Simulation summary

## PdAuNiSn in P3m1, in the InAuNiSn lattice
DFT (PBEsol) results
density of states within about 0.2 eV of the Fermi level: 0.513 states/eV per atom
mean Fermi velocity: 4.547 10⁵ m/s
Drude plasma energy (mean over directions): 4.559 eV
Drude plasma energy (in the basal plane): 4.743 eV
Drude plasma energy (along c): 4.168 eV
resistivity times mean free path, ρλ (mean over directions): 13.53 10⁻¹⁶ Ω m²

## ordered HfS0.5SeTe0.5 in P3m1
DFT (r2SCAN) results
density of states within about 0.2 eV of the Fermi level: 0.174 states/eV per atom

## HfNiP in P-6m2, (0001) in-plane biaxial strain of -1.2%
r2SCAN+SOC results
density of states within about 0.2 eV of the Fermi level: 0.499 states/eV per atom
mean Fermi velocity: 4.535 10⁵ m/s
energy relative to the unstrained cell: 5.506 meV/atom
mean in-plane stress, positive in tension: -5.390 GPa

## Ti2GaC in R3m
vdW-DF2 results
density of states within about 0.2 eV of the Fermi level: 0.376 states/eV per atom
mean Fermi velocity: 3.954 10⁵ m/s

## GePb3C3Sn in Amm2
BEEF-vdW results
density of states within about 0.2 eV of the Fermi level: 0.215 states/eV per atom

## CuAlBi in P63mc
hybrid DFT (HSE06) results
density of states within about 0.2 eV of the Fermi level: 0.314 states/eV per atom

## ZnHfSb in P4/nmm
DFT (r2SCAN) results
density of states within about 0.2 eV of the Fermi level: 0.370 states/eV per atom

## Mo2Ru4AgAl in R-3m, in the Mo2Ru4CuAl lattice
DFT (r2SCAN) results
density of states within about 0.2 eV of the Fermi level: 0.287 states/eV per atom